DFT results

According to r2SCAN meta-GGA, BiRu8SbY6 (P2/m) has a mean bond length at the Sb site for 8-fold coordination of 2.843 angstrom and a mean bond length at the Bi site for 8-fold coordination of 2.896 angstrom.
At the HSE06 hybrid DFT level, As2BiCa4Mg2Sb (Cm) shows a mean bond length at the Sb site for 8-fold coordination of 3.172 angstrom and a mean bond length at the Bi site for 8-fold coordination of 3.203 angstrom.